compound  space group  case  method  remark  result
the aqueous cleavage of the Si-O bond of Si(OSiH3)2F-OSiH3 (a cluster model of SiO2) by acid hydrolysis with H3O⁺  -  3 further explicit waters, etchant at 1 mol/L, associative path  ωB97M-V/C-PCM//B3LYP-D4  this method missed its lab check; in ωB97M-V/SMD it lies below a neighboring minimum, so is no barrier from that side; probably too high, as the hydronium must stay beside the bond  free energy of the third transition state (Si-O bond breaking) with respect to the isolated reactants at 25 °C 88.1 kJ/mol
Pt  Fm-3m  step along [010] on the (100) surface, unreconstructed, one layer high  DFT (PBEsol)  not checked against measurements; fitted to a few narrow terraces  step interaction parameter A (E_int/L = A/w² for step length L and terrace width w) 488 meV Å
wurtzite GaN  No. 186  (N_i–Fe_Ga) defect complex, charge 0, spin 2, about Cs symmetry, nucleus: Ga with 4 N at 1.93 to 1.96 Å, 3.18 Å from the atom with the most spin, mean of 2 alike  hybrid DFT (HSE06)  the isotropic part lacks core polarization  ⁶⁹Ga principal hyperfine coupling constant (smallest in magnitude) 4.57 MHz; intermediate-magnitude principal value of the ⁶⁹Ga hyperfine tensor 5.40 MHz; largest-magnitude principal value of the ⁶⁹Ga hyperfine tensor 7.77 MHz
hydroxylated α-Al2O3(0001), with 15.3 bridging OH per nm²  -  surface O atom (bonded to H and 2 Al, and to Mg of the adsorbate; donating 2 H bonds to O; level with the adsorbate-free surface's top heavy atom; one of 3 alike) beside intact adsorbed MgCp2, coverage 0.73 per nm²  r2SCAN on r2SCAN+rVV10 geometries  partly dissociated, with a bond stretched by over 18%  ground-state QTAIM charge of O -1.55 e; atoms-in-molecules (AIM) charge on O with the core vacancy present and its charge counted -0.95 e